First-principles data

## the gas-phase reaction BH2(iBu) → BH2 + iBu
PBE0-D3(BJ) results
R(B-C_LG) in the reactant, LG = leaving group: 1.548 Å
total Wiberg-Mayer bond order to the leaving ligand: 1.08
relaxed force constant of the breaking bond: 384 N/m
sum of Bader atomic charges over the leaving ligand in the reactant: -0.65 e
vertical electronic dissociation energy (unrelaxed fragments): 487 kJ/mol

## gas-phase reaction BMeCl2 → BCl2 + Me
PBE0-D3(BJ) results
R(B-C_LG) in the reactant, LG = leaving group: 1.551 Å
total Wiberg-Mayer bond order to the leaving ligand: 1.04
relaxed force constant of the breaking bond: 396 N/m
sum of Bader atomic charges over the leaving ligand in the reactant: -0.61 e
vertical electronic dissociation energy (unrelaxed fragments): 492 kJ/mol

## gas-phase reaction BPhCl2 → BCl2 + Ph
PBE0-D3(BJ) results
R(B-C_LG) in the reactant, LG = leaving group: 1.540 Å
total Wiberg-Mayer bond order to the leaving ligand: 1.05
relaxed force constant of the breaking bond: 420 N/m
sum of Bader atomic charges over the leaving ligand in the reactant: -0.62 e
vertical electronic dissociation energy (unrelaxed fragments): 519 kJ/mol

## gas-phase reaction B(CF3)3 → B(CF3)2 + CF3
PBE0-D3(BJ) results
R(B-C_LG) in the reactant, LG = leaving group: 1.604 Å
total Wiberg-Mayer bond order to the leaving ligand: 0.92
relaxed force constant of the breaking bond: 348 N/m
sum of Bader atomic charges over the leaving ligand in the reactant: -0.66 e
vertical electronic dissociation energy (unrelaxed fragments): 426 kJ/mol